First-principles data

With DFT-r2SCAN, we obtain for tetragonal Ti₂IrPdCu₂Al₂ (space group P4̄m2, tetragonal) a Cu 3d electron count per atom (filled states) of 9.7, a barycentre of the filled part of the Cu 3d band referenced to the Fermi energy of -3.46 eV, an Al 3p electron count per atom (filled states) of 2.7 and a barycentre of the filled part of the Al 3p band referenced to the Fermi energy of -3.55 eV.

With DFT-r2SCAN, we obtain for La6Mg23As (space group Fm-3m) an As 4p electron count per atom (filled states) of 3.7 and a barycentre of the filled part of the As 4p band referenced to the Fermi energy of -2.55 eV.

Calculations on Sr2RhPd3As4 (space group P-4m2) with DFT-r2SCAN yield an As 4p electron count per atom (filled states) of 3.8 and a barycentre of the filled part of the As 4p band referenced to the Fermi energy of -3.74 eV.

With r2SCAN+rVV10, we obtain for monoclinic Al(HPO₄)(H₂PO₄)·H₂O (space group P2₁/c, monoclinic) an Al 3p electron count per atom (filled states) of 0.8, an aluminum 3p band centre (filled states only, valence band top at zero) of -5.24 eV, a H 1s electron count per atom (filled states) of 0.4, a hydrogen 1s band centre (filled states only, valence band top at zero) of -7.14 eV, a P 3p electron count per atom (filled states) of 1.1 and a phosphorus 3p band centre (filled states only, valence band top at zero) of -5.34 eV.

With DFT-r2SCAN, we obtain for tetragonal NbPd₆In (space group P4/mmm, tetragonal) an In 5p electron count per atom (filled states) of 1.9 and a barycentre of the filled part of the In 5p band referenced to the Fermi energy of -4.05 eV.

With r2SCAN+rVV10, we obtain for orthorhombic Na₂MnTe₂ (space group Ibam, orthorhombic) a Mn 3d electron count per atom (filled states) of 5.5, a manganese 3d band centre (filled states only, valence band top at zero) of -2.64 eV, a Te 5s electron count per atom (filled states) of 1.8, a tellurium 5s band centre (filled states only, valence band top at zero) of -10.24 eV, a Te 5p electron count per atom (filled states) of 5.1 and a tellurium 5p band centre (filled states only, valence band top at zero) of -1.69 eV.

Calculations on tetragonal LaBi₂O₄F (space group P4/mmm, tetragonal) with DFT-r2SCAN yield a Bi 6p electron count per atom (filled states) of 1.4, a bismuth 6p band centre (filled states only, valence band top at zero) of -3.08 eV, an O 2p electron count per atom (filled states) of 4.9, an oxygen 2p band centre (filled states only, valence band top at zero) of -1.88 eV, a F 2p electron count per atom (filled states) of 5.7 and a fluorine 2p band centre (filled states only, valence band top at zero) of -1.34 eV.

With DFT-r2SCAN, we obtain for monoclinic KAlGe₃O₈ (space group Cm, monoclinic) a K 3p electron count per atom (filled states) of 6.0, a potassium 3p band centre (filled states only, valence band top at zero) of -11.60 eV, an Al 3p electron count per atom (filled states) of 0.7, an aluminum 3p band centre (filled states only, valence band top at zero) of -3.50 eV, a Ge 4s electron count per atom (filled states) of 0.6 and a germanium 4s band centre (filled states only, valence band top at zero) of -7.80 eV.